DFT results

Q: What does DFT-PBEsol give for molybdenum monoarsenide (Cmcm, no. 63) (in the NbAs lattice)?
A: The compression modulus is 134 GPa.

Q: What does DFT-PBEsol give for Ba2UCrO6 (Fm-3m, no. 225)?
A: The compression modulus is 156 GPa.

Task: estimate the DFT-r2SCAN result for Zr3Bi2P (Cmcm, no. 63).
Answer: compression modulus 106 GPa

Task: estimate the PET-OMat-S (machine-learned potential) result for AgAu5P (P4/mmm).
Answer: compression modulus 111 GPa

Task: estimate the DFT-r2SCAN result for InGa2BSb4 (R3m, no. 160).
Answer: compression modulus 56 GPa

Q: What does DFT-r2SCAN give for RaSrSTe (R3m, no. 160) (in the BaSrSTe lattice)?
A: The compression modulus is 45 GPa.

Q: What does SevenNet-l3i5 (machine-learned potential) give for ZrTi4Co (P4/mmm, no. 123)?
A: The compression modulus is 133 GPa.

Q: What does DFT-PBEsol give for K5AuBi2 (R-3m, no. 166)?
A: The compression modulus is 16 GPa.

Task: estimate the PET-OMat-S (machine-learned potential) result for Ti2Fe2Rh2ZnAl (P-4m2, no. 115).
Answer: compression modulus 178 GPa

Q: What does EAM (force field) give for TiAu3 (Pmmn, no. 59)?
A: The compression modulus is 145 GPa.

Q: What does DFT-PBEsol give for cubic trivanadium silicide?
A: The compression modulus is 206 GPa.
When V3Si (Pm-3n) is measured, the bulk modulus is 176.37 GPa (298 K, adiabatic).

Q: What does PET-MAD-S 1.6 (machine-learned potential) give for In2Al3P2Sb3 (R3m, no. 160)?
A: The compression modulus is 55 GPa.